{"formula": "Zr8Co2Zn", "sg": "C2/m", "xc": "r2SCAN", "main component Vzz of the EFG tensor at Co [×10²¹ V/m²]": 3.22, "asymmetry parameter of the electric field gradient at Co": 0.61, "Co quadrupolar coupling constant CQ (absolute value) [MHz]": 32.7, "highest Co NQR frequency [MHz]": 6.74, "main component Vzz of the EFG tensor at Zn [×10²¹ V/m²]": -1.40, "asymmetry parameter of the electric field gradient at Zn": 0.25}
{"formula": "CaPd2Au5", "sg": "Pbam", "xc": "r2SCAN", "interband ε2 averaged over 800–2500 nm": 39}
{"formula": "Li3Nb7O19", "sg": "P63/m, no. 176", "xc": "r2SCAN", "main component Vzz of the EFG tensor at Li [×10²¹ V/m²]": -0.51, "asymmetry parameter of the electric field gradient at Li": 0.39, "Li quadrupolar coupling constant CQ (absolute value) [MHz]": 0.494, "highest Li NQR frequency [MHz]": 0.253}
{"formula": "Mg2OSe", "sg": "Pmmn, no. 59", "xc": "r2SCAN", "electron effective mass along b [m_e]": 0.21, "conduction-band effective mass along a [m_e]": 0.26, "conduction-band effective mass along c [m_e]": 0.40}
{"formula": "C8H8ClNO2", "sg": "P21, no. 4", "xc": "r²SCAN+rVV10", "main component Vzz of the EFG tensor at N [×10²¹ V/m²]": -7.72, "asymmetry parameter of the electric field gradient at N": 0.36, "N quadrupolar coupling constant CQ (absolute value) [MHz]": 3.82, "highest N NQR frequency [MHz]": 3.20, "main component Vzz of the EFG tensor at Cl [×10²¹ V/m²]": 35.0, "asymmetry parameter of the electric field gradient at Cl": 0.05}
{"formula": "Br6HoSb", "sg": "C2, no. 5", "xc": "r²SCAN+rVV10", "atomic volume [Å³ per atom]": 33.8}
{"formula": "C8H14N4S", "sg": "P-1, no. 2", "xc": "HSE06", "computed smallest valence-to-conduction band separation at the same k-point [eV]": 4.49, "computed band gap with SOC [eV]": 4.48}
{"formula": "F9Li2Rb3Ti", "sg": "P-3m1, no. 164", "xc": "HSE06", "computed bandgap energy [eV]": 5.56}